Simulation summary

## Ta6CrOsRu4 in Immm, #71, on the lattice of V6CrOsRu4
PBEsol results
density of states N(E) averaged over approximately EF ± 0.4 eV: 0.685 states/eV per atom

## C2H6Hg in P21/c, #14, on the lattice of C2H6Zn
rVV10 results
calculated smallest direct gap: 3.959 eV

## Co3PtGe4 in C2/m, #12
r2SCAN results
⟨d⟩ from the Pt site to its 10 NNs: 2.594 angstrom

## C5H10N10O2 in P-1, #2, at 0.5 GPa
HSE06+D3 results
calculated VBM–CBM gap: 4.65 eV

## Nb5Ir4Pd in P4/mmm, -1% uniaxial strain along [001]
r2SCAN results
mean transverse strain ε_trans: 0.312 %

## Ti5Al in Cmmm, #65, +1.6% biaxial strain in the (001) plane, other dimensions held
r2SCAN results
remark: doubtful: the average over energy may be far from the value at the Fermi level itself, and can even change the other way
density of states N(E) averaged over approximately EF ± 0.2 eV: 1.211 states/eV per atom

## AgPbSeF in P4/nmm, #129
vdW-DF3-opt1 results
incompressibility: 66 GPa

## MgCdZn2Se2S2 in Cm
HISS+SOC results
calculated smallest direct gap: 2.867 eV
directional harmonic mean hole mass ⟨1/mh*⟩⁻¹: 0.486 m₀

## Ti2PdNi3Al2 in P3m1, -2% uniaxial strain along [1-100]
r2SCAN results
unit cell dimension a: 3.986 angstrom
lattice constant c: 7.840 angstrom
volumetric mass density: 6.570 g/cm3
⟨dNN⟩: 2.420 angstrom
shortest Pd nearest-neighbour distance: 2.466 angstrom
distance from Pd to its farthest first-shell neighbor: 2.758 angstrom

## Al2BN2P in P3m1, #156
r2SCAN results
E_form: -0.85 eV per atom

## BaPdS3 in P63/mmc, #194
GW (G0W0 from r2SCAN) results
calculated VBM–CBM gap: 1.13 eV

## Pb2SeS3 in Pmc21
PET-OMat-S (machine-learned potential) results
E_form: -0.31 eV per atom

## Pd4In3Sn3 in P-1, #2
HSE06 results
remark: doubtful: it includes the strain energy of another functional's geometry
E_form: -0.54 eV per atom

## PbSn2ZnS4 in P4mm
PET-MAD-S 1.6 (machine-learned potential) results
remark: without LO-TO splitting
maximum zone-center phonon frequency (no LO-TO splitting): 304 1/cm

## Al4ZrGeO10 in Amm2, #38
AM05 results
conduction-band effective mass: 0.57 m₀

## SnH8 in I-4m2, #119, at 1 GPa
mTASK results
conduction-band effective mass: 0.54 m₀